Computed values

Sc2Ta4Sn3C3 (space group C2/c) / r2SCAN / density of states at the Fermi level with spin-orbit coupling: 0.40 per eV per atom
ZrTaRu2 (space group P4/mmm) / r2SCAN / density of states at the Fermi level with spin-orbit coupling: 0.66 per eV per atom / SOC-corrected cohesive energy: 6.86 eV/atom
Al3CrHf2 (space group R-3m) / r2SCAN / density of states at the Fermi level with spin-orbit coupling: 0.59 per eV per atom / SOC-corrected cohesive energy: 4.80 eV/atom
HgMnTiI6 (space group P312) / r2SCAN+U+rVV10 / density of states at the Fermi level with spin-orbit coupling: 0.03 per eV per atom